Calculated properties

[DFT-r2SCAN] NiSi (Pnma), Pt migration by the vacancy mechanism, starting from Pt on Si's site and a vacancy of Si, whose lowest pair has Pt moved to Ni's site, axes b < a < c: QTAIM charge of Pt in the ground-state configuration = -1.50 e, μ(Pt) in the lowest-energy state = 0 μ_B, relaxation volume Ω_rel of the lowest-energy state = -1.8 Å3, d_min(Pt-Si) in the lowest-energy configuration = 2.35 Å, d_min(Pt-Ni) in the lowest-energy configuration = 2.65 Å
[ωB97M-V//r²SCAN+rVV10] CuCl(110), reaction Cu* + Cl* + HBr(g) → Cu vacancy + CuBr(g) + HCl(g) at a top Cu atom (originally bonded to 3 Cl), 1.60 nm² cell (remark: r2SCAN+rVV10 missed its lab check on which materials etch; the whole slab distorted, so it may not be the real surface): energy of the overall reaction per atom removed = 2.50 eV